Calculated properties

- Na2MgThTe4 (P2/m): r²SCAN+rVV10 electron density of states mass 1.2 m_e, effective density of conduction states at 300 K 3.3e+19 per cm³, distance to the next conduction band 1.00 eV, hole mass 0.89 m_e, hole density of states mass 1.8 m_e, effective density of valence states at 300 K 6e+19 per cm³
- Ge1 O3 Sn1 (C2/c, #15): r²SCAN electron density of states mass 0.40 m_e, effective density of conduction states at 300 K 6.4e+18 per cm³, distance to the next conduction band 1.17 eV, hole mass 1.1 m_e, hole density of states mass 1.0 m_e, effective density of valence states at 300 K 2.6e+19 per cm³
- Br6 Cd1 Li1 Sc1 (P-31c, #163): r²SCAN+rVV10 electron density of states mass 12 m_e, effective density of conduction states at 300 K 1e+21 per cm³, distance to the next conduction band 0.00 eV, hole mass 2.4 m_e, hole density of states mass 3.2 m_e, effective density of valence states at 300 K 1.4e+20 per cm³
- Ba4 Cl10 Sr1 (I4/m, #87): r²SCAN+rVV10 electron density of states mass 1.2 m_e, effective density of conduction states at 300 K 3.4e+19 per cm³, distance to the next conduction band 0.23 eV, hole mass 1.4 m_e, hole density of states mass 4.7 m_e, effective density of valence states at 300 K 2.5e+20 per cm³
- Br6 Cs1 Mn1 Ti1 (C2, #5): r²SCAN+U+rVV10 electron density of states mass 8.0 m_e, effective density of conduction states at 300 K 5.7e+20 per cm³, distance to the next conduction band of its spin 0.06 eV, distance to the conduction bottom of the other spin 0.70 eV, hole mass 6.7 m_e, hole density of states mass 7.2 m_e
- P4 Pa1 Sr2 Y1 (P2/m, #10): r²SCAN+rVV10 electron density of states mass 0.51 m_e, effective density of conduction states at 300 K 9.2e+18 per cm³, distance to the next conduction band 0.04 eV, hole mass 0.51 m_e, hole density of states mass 0.71 m_e, effective density of valence states at 300 K 1.5e+19 per cm³
- Fr4CdAs2 (R-3m): r²SCAN+rVV10 electron density of states mass 0.22 m_e, effective density of conduction states at 300 K 2.6e+18 per cm³, distance to the next conduction band 1.50 eV, hole mass 1.2 m_e, hole density of states mass 2.3 m_e, effective density of valence states at 300 K 8.6e+19 per cm³
- Ca1 Fe1 Na2 O4 (I-4, #82): r²SCAN+U electron density of states mass 4.5 m_e, effective density of conduction states at 300 K 2.4e+20 per cm³, distance to the next conduction band of its spin 0.05 eV, hole mass 21 m_e, hole density of states mass 21 m_e, effective density of valence states at 300 K 2.5e+21 per cm³
- Ba1 F6 Sn1 (R-3, #148): r²SCAN electron density of states mass 0.65 m_e, effective density of conduction states at 300 K 1.3e+19 per cm³, distance to the next conduction band 4.19 eV, hole mass 16 m_e, hole density of states mass 29 m_e, effective density of valence states at 300 K 3.8e+21 per cm³
- CaSnN2 (Pna21): r²SCAN electron density of states mass 0.29 m_e, effective density of conduction states at 300 K 3.9e+18 per cm³, distance to the next conduction band 2.28 eV, hole mass 1.8 m_e, hole density of states mass 3.0 m_e, effective density of valence states at 300 K 1.3e+20 per cm³
- O5 Pu1 Sc1 (C2/c, #15): r²SCAN electron density of states mass 3.7 m_e, effective density of conduction states at 300 K 1.7e+20 per cm³, distance to the next conduction band of its spin 0.03 eV, hole mass 2.6 m_e, hole density of states mass 7.1 m_e, effective density of valence states at 300 K 4.8e+20 per cm³
- B2 Fe2 K2 O7 (P321, #150): r²SCAN+U electron density of states mass 28 m_e, effective density of conduction states at 300 K 3.8e+21 per cm³, distance to the next conduction band of its spin 0.00 eV, distance to the conduction bottom of the other spin 0.01 eV, hole mass 12 m_e, hole density of states mass 8.9 m_e